DFT results

| Crystal | Symmetry | Method | Remark | Energy of formation [eV per atom] |
|---|---|---|---|---|
| tetragonal SrCa<sub>6</sub>Ge | #123 | DFT (PBEsol) | - | -0.1 |
| hexagonal Fe<sub>7</sub>Ni | #187 | DFT (PBEsol) | - | 0.0 |
| tetragonal MnFePdNi<sub>5</sub> | #123 | PET-OMat-S (machine-learned potential) | - | -0.1 |
| hexagonal TiGeO<sub>4</sub> | #186 | SCAN | doubtful: it includes the strain energy of another functional's geometry | -2.5 |
| VNbO4 | I-4m2 | DFT (PBEsol) | - | -2.5 |
| SrVN2 | P21/c | vdW-DF-cx | doubtful | -1.5 |
| hexagonal BaPtAl | #187 | DFT (PBE) | - | -0.8 |
| Ag9In5 | P3m1 | vdW-DF-C09 | - | 0.1 |
| hexagonal MoReS<sub>4</sub> | #187 | PET-OMat-S (machine-learned potential) | doubtful: it includes the strain energy of another functional's geometry | -0.6 |
| hexagonal TaNbC<sub>2</sub> | #174 | DFT (PBEsol) | - | -0.1 |
| hexagonal PbZnTe<sub>2</sub> | #187 | DFT (PBEsol) | doubtful: it includes the strain energy of another functional's geometry | -0.1 |
| SnGeTe2 | Cm | PET-MAD-S 1.6 (machine-learned potential) | - | -0.1 |